Calculated properties

crystal & case & method & remark & result \\
\hline
interfacial H at coincident Ru(0001)/TaN(0001) (WC type, N-terminated) & Γ = 1/1.01 atoms/nm², 16:13 interface supercell, twisted by 13.9°, TaN lattice strained 2.2% and 2.2% & DFT (r2SCAN) & this method missed its lab check; an idealized interface, with no sites tried inside the TaN; the fracture surfaces are metastable & Rice-Wang change in the work of separation per solute atom (negative if embrittling) (solute on the TaN fracture surface) -1.58 eV; change in the work of separation per area (solute on the TaN fracture surface) -0.25 J/m² \\
In at the Cu(111)/Ta-terminated rock-salt TaN(111) coincidence interface & Γ = 1/0.72 atoms/nm², 13:9 interface supercell, twisted by 13.9°, TaN lattice strained -2.3% and -2.3% & DFT (r2SCAN) & this method missed its lab check; an idealized interface, with no sites tried inside the TaN; the partner has distorted; the conductor would break within itself first & Rice-Wang change in the work of separation per solute atom (negative if embrittling) (solute on the Cu fracture surface) -0.97 eV; change in the work of separation per area (solute on the Cu fracture surface) -0.22 J/m² \\
O at the Σ9 symmetric tilt boundary with GB plane (114) and tilt axis [1-10] in bcc W & one solute per 0.85 nm² of boundary area & RPBE & only its sign in r2SCAN was checked against measurements & Rice-Wang change in the work of separation per solute atom (negative if embrittling) (solute at its most stable site on either fracture surface) -2.31 eV \\
Zn-doped Σ3 (111)[1-10] symmetric tilt grain boundary of fcc Cu & one solute per 0.66 nm² of boundary area & RPBE & only its sign in r2SCAN was checked against measurements & Rice-Wang change in the work of separation per solute atom (negative if embrittling) (solute at its most stable site on either fracture surface) -0.21 eV \\
Ti substituting for Al at the Σ3 (112)[1-10] symmetric tilt grain boundary in L1_2 Al$_{3}$Sc & one solute per 1.64 nm² of boundary area & RPBE & not checked against measurements; the cut leaves faces that lie above the crystal's plain ones & Rice-Wang change in the work of separation per solute atom (negative if embrittling) (solute left where the cleavage finds it) 1.02 eV \\
S substituting for Mo at the coincidence interface of tetragonal MoSi2(110) with two sheets of graphene & one solute atom per 0.71 nm², matched at 4:13 surface cells, rotated by 13.9°, graphene strained by 2.1% and 1.8% & r2SCAN+rVV10 & the same calculation in r2SCAN missed its lab check; an idealized interface, with no sites tried inside the graphene & Rice-Wang change in the work of separation per solute atom (negative if embrittling) (solute on the MoSi2 fracture surface) -1.76 eV; change in the work of separation per area (solute on the MoSi2 fracture surface) -0.40 J/m² \\
interstitial C solute at the [1-10] Σ11 (113) symmetric tilt grain boundary in C1 NiSi$_{2}$ & one solute per 0.72 nm² of boundary area & DFT (r2SCAN) & not checked against measurements & Rice-Wang change in the work of separation per solute atom (negative if embrittling) (solute left where the cleavage finds it) 0.05 eV; change in the work of separation per area (solute left where the cleavage finds it) 0.01 J/m²; free-surface segregation energy from an interstitial site in bulk NiSi2 (negative if bound) (solute left where the cleavage finds it) -2.11 eV \\
Sn at the coincidence interface of Cu(111) with bcc Ta(110) & one solute atom per 0.78 nm², matched at 14:10 surface cells, rotated by 10.2°, Ta strained by 3.1% and -2.7% & RPBE & the same calculation in r2SCAN missed its lab check; an idealized interface, with no sites tried inside the Ta; the conductor would break within itself first & Rice-Wang change in the work of separation per solute atom (negative if embrittling) (solute on the Ta fracture surface) -0.67 eV \\
Si at the Σ11 (113)[1-10] symmetric tilt grain boundary of fcc Ir & one solute per 0.86 nm² of boundary area & RPBE & only its sign in r2SCAN was checked against measurements & Rice-Wang change in the work of separation per solute atom (negative if embrittling) (solute left where the cleavage finds it) -0.74 eV \\
Mn substituting for Ru at the Σ3 (112)[1-10] symmetric tilt grain boundary in CsCl-type RuAl & one solute atom per 0.87 nm² & DFT (PBEsol) & not checked against measurements & Rice-Wang change in the work of separation per solute atom (negative if embrittling) (solute at its most stable site on either fracture surface) -0.78 eV \\
interstitial B at the coincidence interface of NiAl(110) with bcc Ta(110) & one solute per 0.70 nm² of interface, lattice-matched at 2:3 surface cells with a 0° twist, mismatch strain of 0.1% and 0.1% taken up by Ta & DFT (r2SCAN) & this method missed its lab check; an idealized interface, with no sites tried inside the Ta; the conductor would break within itself first & Rice-Wang change in the work of separation per solute atom (negative if embrittling) (solute on the Ta fracture surface) 0.96 eV; change in the work of separation per area (solute on the Ta fracture surface) 0.22 J/m² \\
Cl substituting for Al at the coincidence interface of RuAl(110) with Si-terminated 3C-SiC(111) & one solute atom per 1.64 nm², matched at 13:20 surface cells, rotated by 16.1°, SiC strained by 0.8% and -1.3% & DFT (PBEsol) & the same calculation in r2SCAN missed its lab check; an idealized interface, with no sites tried inside the SiC & Rice-Wang change in the work of separation per solute atom (negative if embrittling) (solute on the RuAl fracture surface) -0.95 eV \\